Computed values

At the HSE level, Y_Pd in PdSe2 (Pa-3) (1 out of 8) shows a near-Fermi-level density of states (DOS, window half-width ≈ 0.4 eV) of 0.422 states/eV per atom.